r²SCAN+rVV10 predicts that a Pca2_1 Hf0.5Zr0.5O2 (101) slab in vacuum (8 cation layers) (polar axis c, Hf and Zr in alternate planes, at -1.5% biaxial strain, bare, faces named by its polarization as cut) (remark: not checked against measurements; the film left that phase as it relaxed, and what it became depends on the search; the k-mesh can miss a band edge) has an ionisation energy (polarization's positive face) of 6.63 eV, an ionisation energy (polarization's negative face) of 6.43 eV, an electron affinity (polarization's positive face) of 2.73 eV, an electron affinity (polarization's negative face) of 2.53 eV and a calculated band gap (counting any surface states) of 3.90 eV.

HSE predicts that interstitial Fe (Fe_i) in α-quartz O2Si (P3221, no. 154) (charge +2, spin 2, about C1 symmetry, nucleus: Si with 4 O at 1.60 to 1.68 Å, 3.6 Å from the atom with the most spin) (remark: the isotropic part lacks core polarization) has a principal ²⁹Si hyperfine value (smallest in size) of -0.76 MHz, a principal ²⁹Si hyperfine value (middle in size) of -0.90 MHz and a principal ²⁹Si hyperfine value (largest in size) of -1.93 MHz.